DFT results

Crystal	Symmetry	Case	Theory	Relative change in resistivity for a tenfold reduction in the assumed scattering rate [%]	DMFT power factor in the paramagnetic state at 600 K [μW/(cm K²)]	Electronic contribution to the thermal conductivity of the paramagnetic phase at 600 K (DMFT) [W/m-K]
Fe3GaGe2	P6/mmm	j: 1.3, double counting: fixed, bands: r2scan, kelvin: 600	r2SCAN+DMFT at 600 K with J = 1.3 eV and a fixed double counting	5	0.3	8.4